First-principles data

Formula; System; Method; Remark; Core-level Ir 4f7/2 binding energy (from the Fermi level, calibrated to one measured line) [eV]; Core-level Ir 4f7/2 binding-energy shift (relative to the substrate's own line) [eV]; Initial-state part of the Ir 4f7/2 shift (relative to the substrate's own line) [eV]; Final-state (screening) part of the Ir 4f7/2 shift (relative to the substrate's own line) [eV]
Ir(111), with a quarter layer of O in fcc hollows (2×2); "surface Ir atom (bonded to O and 9 Ir, and to Si of the adsorbate; 1.2 Å below the adsorbate-free surface's top heavy atom) beside intact adsorbed SiBr4, coverage 0.98 per nm²"; r²SCAN ΔSCF on r²SCAN+rVV10 geometries; "its lab check passed, but had no case like this; at best metastable, as a reacted form is lower"; 60.61; -0.20; -0.35; 0.15